Simulation summary

Formula  Symmetry  Case  Method  off-diagonal share of the phonon thermal conductivity at room temperature from r2SCAN Boltzmann transport with one atomic species assigned a different mass [%]  Γ_4ph/Γ_total of heat-carrying phonons at room temperature (r2SCAN, BTE, mass of one element changed) [%]  Λ_50 at room temperature (phonon BTE, r2SCAN, mass of one element changed) [nm]  κ_L along a at room temperature (BTE, r2SCAN, one element's mass modified) [W/m-K]  κ_L along b at room temperature (r2SCAN, phonon BTE, modified mass for one element) [W/m-K]  c-axis lattice thermal conductivity at room temperature from the Boltzmann transport equation in r2SCAN with the atomic mass of one element altered [W/m-K]
stannite-type CZGeS  -  temperature: 300, mass of: Ge, mass: 118.7  Boltzmann equation in r2SCAN, with Ge's mass set to 118.7  1.60  15.7  204.9  10.67  10.67  9.62
BaY2O4  Pnma  temperature: 300, mass of: Ba, mass: 87.6  Boltzmann equation in r2SCAN, with Ba's mass set to 87.6  7.78  5.1  31.9  4.51  9.39  4.05
monoclinic ordered Cd₀.₅Zn₀.₅Te₀.₂₅Se₀.₇₅  C2  temperature: 300, mass of: Cd, mass: 200.6  Boltzmann equation in r2SCAN+rVV10, with Cd's mass set to 200.6  2.04  16.5  161.6  3.72  3.57  3.65
zinc-blende beryllium polonide  F-43m  temperature: 300, grain: 20, mass of: Po, mass: 127.6  Boltzmann equation in r2SCAN, with Po's mass set to 127.6  0.16  25.2  252.2  94.15  94.15  94.15